Computed values

- Co2Al [Cmcm]: r²SCAN modulus of rigidity 96.9 GPa, Young's modulus of elasticity 245 GPa, Poisson coefficient 0.26, mass per unit volume 7.00 g/cm3, modulus of hydrostatic compression 171 GPa, universal anisotropy index A^U 1.7
- Ca1 La1 Sn1 [No. 129]: r²SCAN magnetization 0.12 T, DOS spin polarization at E_F 90 %
- MnRhZn2 [Fm-3m]: r²SCAN net magnetization 0.0 μB per atom
- Gd3Rh2Ag [P4/mmm]: r²SCAN hyperbolic bandwidth 0.00 eV, average interband dielectric loss factor ε″ over the 800–2500 nm band 30
- I5 In1 K4 [No. 139]: HSE theoretical band gap 2.5 eV
- La2Ni2Zn3Al [Cm]: r²SCAN number of electrons in occupied 5d states per La atom 2.7, band center ε_5d − E_F of occupied La states -2.51 eV, number of electrons in occupied 4f states per La atom 0.2, band center ε_4f − E_F of occupied La states -1.57 eV, number of electrons in occupied 3d states per Ni atom 8.9, band center ε_3d − E_F of occupied Ni states -2.04 eV
- Ca3 Ge1 [No. 63]: r²SCAN bulk modulus 28 GPa
- Br2 I2 Pa1 [No. 55]: r2SCAN+rVV10 E_f -1.4 eV atom⁻¹